compound	case	functional	nearest-neighbor distance averaged over all atoms [Å]	height difference between the highest and lowest nuclei in the film [Å]	closest atom–atom distance [Å]
cubic dizirconium carbide (001)	7.0 Å film	r2SCAN meta-GGA	2.259	4.716	2.235